compound	case	theory	a_iso(¹⁴N) [MHz]	nitrogen-14 anisotropic hyperfine parameter (A∥ − a)/2 [MHz]	e²Qq/h (¹⁴N) [MHz]	∫(ρ↑ − ρ↓) dV over the atom's Voronoi cell [electrons]
beta-Si3N4	nitrogen monovacancy, charge -2, spin 1/2, on the N site with 3 Si at a mean 1.74 Å, about Cs symmetry, nucleus: N with 3 Si at 1.71 to 1.82 Å, 3.79 Å from the atom with the most spin, mean of 2 alike	PBEsol on HSE06 geometries	37.1	1.58	-2.07	0.053